First-principles data

formula  case  method  remark  stretched C-Si bond length in the TS geometry (bond breaking) [Å]  magnitude of the imaginary frequency at the transition state in the rigid-slab approximation [cm-1]  net Bader charge on the adsorbate in the activated complex [e]  ZPE correction to the forward barrier [eV]
SiH3CH3(ads) → CH3(ads) + SiH3(ads) on Si-terminated WSi2(112) (tetragonal phase) precovered with 14.5×10¹⁴ Si atoms/cm²  cell cross-section 1.24 nm^2  rev-vdW-DF2  the surface itself rearranges; the layer rearranges into a lower form than its reference; the search may have missed a lower arrangement of the layer  2.45  383  -0.05  -0.09